Simulation summary

Task: estimate the r²SCAN result for Fe13Pb2 (space group P-1, no. 2).
Answer: formation enthalpy 0.20 eV/atom

Task: estimate the r²SCAN result for Mg2RhSi (space group P6_3/mmc, no. 194).
Answer: formation enthalpy -0.59 eV/atom

Q: What does r2SCAN+rVV10 give for Ba2TeO5 (space group Pnma)?
A: The formation enthalpy is -2.40 eV/atom.

Q: What does PBE0 give for hexagonal Li2O2 (space group P6_3/mmc, no. 194)?
A: The formation enthalpy is -1.44 eV/atom.
As measured, it has a formation enthalpy of -632.62 kJ/mol (hexagonal, 298 K).

Q: What does r²SCAN give for YIr2B2 (space group Fddd)?
A: The formation enthalpy is -0.84 eV/atom.

Task: estimate the r²SCAN result for Fe6CoAl (space group R-3m, no. 166).
Answer: formation enthalpy -0.13 eV/atom

Q: What does r²SCAN give for Sc4CP2 (space group Pbam)?
A: The formation enthalpy is -1.22 eV/atom.

Q: What does optB86b-vdW give for RaMg2Sb2 (space group P-3m1, no. 164)?
A: The formation enthalpy is -0.76 eV/atom.

Task: estimate the r²SCAN result for CaNi2Si (space group P6_3/mmc, no. 194).
Answer: formation enthalpy -0.55 eV/atom

Task: estimate the r²SCAN result for Zr8C4N3 (space group C2/m, no. 12).
Answer: formation enthalpy -1.38 eV/atom

Task: estimate the r²SCAN result for CeNiIn (space group P-62m, no. 189).
Answer: formation enthalpy -0.48 eV/atom

Task: estimate the r²SCAN result for Sc4NiAu3 (space group P4/mmm, no. 123).
Answer: formation enthalpy -0.75 eV/atom

Task: estimate the r²SCAN result for BiSnSbO6 (space group P312, no. 149).
Answer: formation enthalpy -1.60 eV/atom

Q: What does r²SCAN give for alpha-MgPd3 (space group I4/mmm, no. 139)?
A: The formation enthalpy is -0.47 eV/atom.

Task: estimate the r²SCAN result for Tm2Co3Ga9 (space group Cmcm, no. 63).
Answer: formation enthalpy -0.45 eV/atom

Task: estimate the r²SCAN result for Ti3Sn7O20 (space group Cmmm).
Answer: formation enthalpy -2.29 eV/atom